Calculated properties

Calculations on MnZr$_2$Se$_4$(2 0 1) surface in C2/m (terminated by Mn$_{0.5}$Se$_{0.5}$ (out of MnSe$_2$) over a half-occupied layer of Zr, a half-occupied layer of Se, a half-occupied layer of Se, a half-occupied layer of Zr, Mn$_{0.5}$Se$_{1.5}$ (out of MnSe$_2$) and Zr) with DFT (r2SCAN) yield a Se surface-atom displacement along the outward normal, referenced to the slab center of 0.09 Å and a Mn surface-atom displacement along the outward normal, referenced to the slab center of -0.10 Å.
With DFT (r2SCAN), we obtain for the (101) surface of ZrNiGe in Pnma (ending in Ge over Zr) a Ge surface-atom displacement along the outward normal, referenced to the slab center of -0.27 Å.
Calculations on Rh$_5$Ge$_3$(0 1 0) surface in Pbam (terminated by a half-occupied layer of RhGe over Rh) with DFT (r2SCAN) yield a Rh surface-atom displacement along the outward normal, referenced to the slab center of -0.38 Å and a Ge surface-atom displacement along the outward normal, referenced to the slab center of -0.23 Å.
With DFT (r2SCAN), we obtain for the (10-11) surface of covellite CuS in P63/mmc (ending in CuS over Cu) a Cu surface-atom displacement along the outward normal, referenced to the slab center of -1.25 Å and a S surface-atom displacement along the outward normal, referenced to the slab center of -0.45 Å.
With DFT (r2SCAN), we obtain for Mg$_2$C$_3$(0 0 1) surface in C2/m (terminated by Mg over C) a Mg surface-atom displacement along the outward normal, referenced to the slab center of -0.14 Å.
With r2SCAN+rVV10, we obtain for the (100) surface of K2PdBr4 in P4/mmm (ending in half a plane of K over 2 Br) a K surface-atom displacement along the outward normal, referenced to the slab center of -0.53 Å.
Calculations on Tm$_2$Mo$_2$C$_3$(2 0 -1) surface in C2/m (terminated by a half-occupied layer of C over Tm) with DFT (r2SCAN) yield a C surface-atom displacement along the outward normal, referenced to the slab center of -2.26 Å.
Calculations on Ti$_5$NbO$_{12}$(0 1 0) surface in C2/m (terminated by 3 O over Ti$_5$NbO$_6$) with DFT (r2SCAN) yield an O surface-atom displacement along the outward normal, referenced to the slab center of 0.06 Å.
With DFT (r2SCAN), we obtain for Sr$_3$Al$_2$Ge$_2$(0 1 1) surface in Immm (terminated by a half-occupied layer of Sr over Sr and Ge) a Sr surface-atom displacement along the outward normal, referenced to the slab center of -0.18 Å.
Calculations on Zn$_3$Al$_5$(1 0 0) surface in P4/mmm (terminated by a half-occupied layer of Zn$_2$Al$_2$ over ZnAl$_3$) with DFT (r2SCAN) yield a Zn surface-atom displacement along the outward normal, referenced to the slab center of -0.30 Å and an Al surface-atom displacement along the outward normal, referenced to the slab center of -0.03 Å.
With DFT (r2SCAN), we obtain for Na$_2$AgAs(1 1 0) surface in Cmcm (terminated by Na over As) a Na surface-atom displacement along the outward normal, referenced to the slab center of -0.26 Å.
With DFT (r2SCAN), we obtain for Co$_{13}$Ir$_2$(2 1 2) surface in P-1 (terminated by Co$_{13}$Ir$_2$ over Co$_{13}$Ir$_2$) a Co surface-atom displacement along the outward normal, referenced to the slab center of -0.08 Å and an Ir surface-atom displacement along the outward normal, referenced to the slab center of 0.00 Å.